DFT (LDA) gives the (10-10) surface of CoAgSb<sub>2</sub> [P-3m1] (10.4 Å film) an E<sub>surf</sub> of 0.94 J/m2. DFT-r2SCAN gives InGaO<sub>3</sub> [R3c] (remark: doubtful: it includes the strain energy of another functional's geometry) an excess enthalpy over a mechanical mixture of R-3c In<sub>2</sub>O<sub>3</sub> and R-3c Ga<sub>2</sub>O<sub>3</sub> of 21.04 meV/atom.